First-principles data

Task: estimate the CCSD(T)//ωB97X-D3(BJ) result for the reaction ReOBr(g) + e⁻ → ReBr⁻(g) + O(g) (remark: not checked against measurements; some of this molecule's thresholds have a large triples correction; includes a large, rough spin-orbit shift).
Answer: 0 K thermochemical threshold energy 4.73 eV

Q: What does r2SCAN molecular dynamics give for one impact of a neutral 25 eV Ar atom on clean Si(100) (p(2×2), buckled dimers) (arriving at 90° to the surface plane, directed at a point 0.1 Å from the highest silicon atom, line of approach 0.10 Å from top Si and 1.82 Å from Si 1.4 Å down from the top, target at 0 K, depths beneath the host's outermost atom, negative toward the vacuum) (remark: one trajectory, not a mean)?
A: The distance of the incident particle from the nearest target atom 57.2 fs into the simulation is 3.02 Å, the distance of the incident particle from the nearest target atom 98.5 fs into the simulation is 3.34 Å, the distance of the incident particle from the nearest target atom 182.1 fs into the simulation is 3.20 Å, the distance of the incident particle from the nearest target atom 260.1 fs into the simulation is 3.10 Å, the distance of the incident particle from the nearest target atom 323.1 fs into the simulation is 3.51 Å and the distance of the incident particle from the nearest target atom 383.1 fs into the simulation is 4.20 Å.

Q: What does TASK on r2SCAN geometries give for GaN (P63mc) with Sn on 6.25% of the Ga sites (2.7×10²¹ cm⁻³) (periodic array of neutral dopants, at the undoped r2SCAN lattice, no spin-orbit coupling) (remark: the same calculation in HSE06 missed its lab check)?
A: The Drude effective mass in the c direction of the dopant-free host with the same number of electrons in rigid bands is 0.557 m₀ and the optical effective mass normal to c of the undoped host at the same electron density in the rigid-band approximation is 0.629 m₀.

Task: estimate the B2GP-PLYP-D3(BJ)//ωB97X-D3(BJ) result for gaseous GaH3(NHMe2) (name: (dimethylamine)trihydridogallium) (remark: not checked against measurements; the ion is at best metastable).
Answer: VDE (fragmented anion, loosely held together) 1.11 eV

Q: What does RPA@PBEsol//r2SCAN+rVV10 give for H$_{2}$O adsorbed on the clean anatase TiO$_{2}$(101) surface (adsorbed without dissociation, 0.86/nm²)?
A: The adsorption energy, defined as E(adsorbate/surface) − E(surface) − E(free adsorbate) is -0.85 eV.

Task: estimate the optB88-vdW//rev-vdW-DF2 result for decomposition of surface-bound SiClN(CH$_{3}$)$_{2}$ to SiN(CH$_{3}$)$_{2}$* and Cl* on Ru/Si-terminated CsCl-type RuSi (110) (remark: the same calculation in rev-vdW-DF2 missed its lab check).
Answer: activation energy from the adsorbed reactant 0.85 eV

Task: estimate the optB88-vdW//rev-vdW-DF2 result for the reaction CH3COH* → CH3CO* + H* on Rh(111) (remark: not checked against measurements).
Answer: ΔE$_{rxn}$ (species adsorbed separately) -0.57 eV

Task: estimate the r2SCAN on HSE06 geometries result for a pair made of N incorporated on the O sublattice and Li incorporated on the Zn sublattice in IGZO [P2/m, No. 10] (Ga and Zn ordered in rows, charge +1, spin 1/2, on the O site with 2 Ga and 2 Zn at a mean 2.03 Å, about C1 symmetry, nucleus: Ga with 3 O at 1.82 to 1.84 Å and 1 N at 1.90 Å, 1.9 Å from the atom with the most spin) (remark: this charge is never the stable one).
Answer: ⁶⁹Ga quadrupole coupling constant 12.2 MHz and net spin within the atom's Voronoi cell 0.000 electrons

Task: estimate the r2SCAN-D4/SMD//B3LYP-D4 result for the aqueous cleavage of the Si-C bond of Si(OH)3-CH2SiH3 (a cluster model of SiC or SiCO) by water (1 further explicit water, in pure water, direct path with no adduct) (remark: this method missed its lab check; the change with temperature is unreliable).
Answer: log₁₀(k$_{TST}$/s⁻¹) per bond (pure H₂O, 80 °C) -14.9 and log₁₀(k$_{TST}$/s⁻¹) per bond (pure H₂O, 160 °C) -11.1

Q: What does ωB97M-V with measured sublimation enthalpies give for the reaction Ru(tmm)(CO)3(g) + 11 H2O(g) → Ru(s) + 7 CO2(g) + 14 H2(g) (tmm: trimethylenemethane) (remark: this method missed its lab check)?
A: The enthalpy of reaction at 298 K is 2.86 eV.

Q: What does r²SCAN give for an O atom (bonded to 2 Ga and 1 Zn; 3.43 Å from the defect) at interstitial H (charge -1; as H on metal; nearest metals Ga at 1.5 Å, Ga at 1.9 Å, Ga at 3.1 Å, Ga at 3.6 Å and In at 3.8 Å) in amorphous InGaZnO_x (In/Ga/Zn molar ratio 2/3/1) (remark: not checked against measurements; a learned potential made the glass; usually not the lowest form at this charge; includes a lasting rearrangement of the glass; without the cell's charged background, about 0.2 eV higher per unit of positive charge; with the core hole its sign may differ)?
A: The initial-state ΔBE(O 1s) vs. the O mean in the defect-free film is -0.01 eV and the O 1s binding energy shift in the initial-state approximation, relative to the same atom without the defect is 0.40 eV.

Q: What does RPBE on rescaled PBEsol geometries give for the solute W on the (100) surface of copper [Fm$\bar{3}$m, No. 225] (unreconstructed vicinal (9 $\bar{1}$ 1) surface, steps along [011], terrace width 11.4 Å, one W per 7.6 Å of step length, relative to W substituting for a surface-layer Cu atom at the terrace center) (remark: not checked against measurements; relaxed with another moment than this method's)?
A: The substitutional site energy at a step-edge Cu position is 0.27 eV, the site energy E$_{site}$ of an impurity substituting for an outermost-layer Cu atom at the bottom of the step is -0.67 eV, the site energy of the solute adsorbed at the step, with a bulk reservoir for the extra copper atom is 0.92 eV and the E$_{site}$ (solute adatom on the terrace, μ_Cu = E$_{bulk}$ per atom) is 1.61 eV.

Task: estimate the transition-state theory on RPBE//r2SCAN+rVV10 result for the etch step Cl2(g) → Cl (held as an anion, near the surface but with no covalent bond to it) + Cl (on the site's own Si and its neighbour Ge), with the surface's Si-Ge parted (the first reaction of Cl2 near the Si-Si back bond of (*Ge)(*GeCl)(*Si)SiCl) on Si0.5Ge0.5(100)-(2×1), with one Cl on each dimer atom (1.22 nm² cell) (remark: r2SCAN+rVV10 missed its lab check on barriers; another bond may react more easily; one random arrangement of the alloy).
Answer: lg(r/s⁻¹) per free surface site at 25 °C, starting from the gas at a pressure of 1 Torr -17.1, lg(r/s⁻¹) per free surface site at 250 °C, starting from the gas at a pressure of 1 Torr -8.7 and lg(r/s⁻¹) per free surface site at 600 °C, starting from the gas at a pressure of 1 Torr -4.1

Q: What does transition-state theory on r2SCAN+rVV10 give for (diisopropylamino)silane adsorbed on bare Mo(110) (1.12 nm² cell, gas at 10 Pa)?
A: The log10 θ$_{eq}$ of the intact molecule at 250 °C, neglecting reactions is 0.0.

Task: estimate the PBE0-D3(BJ)/SMD//B3LYP-D4 with 12 explicit outer waters result for [PtCl(OH)3(H2O)2](aq) + H⁺(aq) + Cl⁻(aq) = [PtCl2(OH)2(H2O)2](aq) + H2O (remark: not checked against measurements, and ωB97M-V/SMD's mean absolute error on binding constants is 1.8 log units).
Answer: log K at 25 °C 1.6

Q: What does transition-state theory on ωB97M-V//r2SCAN+rVV10 give for the reaction O-H* + MoO2Cl2 → O-MoO2Cl* + HCl at a full inhibitor layer of acetic acid (bound by AcOH + OH* → C2H3O2* + H2O; 3.4 per nm²), less one molecule per cell, on amorphous SiO2 with 4.1 OH per nm² (1.45 nm² cell, gas at 10 Pa) (remark: not checked against measurements; an unconfirmed saddle; one patch of a glass that a learned potential made; the slab has a lower form; with estimated vibrations)?
A: The Arrhenius activation energy of the reaction from the adsorbed state at 400 °C is 0.86 eV, the decadic logarithm of the rate coefficient in s⁻¹ for reaction out of the adsorbed state at 400 °C is 6.8, the log10 k$_{r}$ (reverse reaction, k$_{r}$ in s⁻¹) at 400 °C is 10.1 and the log10 of the fraction of impinging molecules that react at 400 °C is -4.4.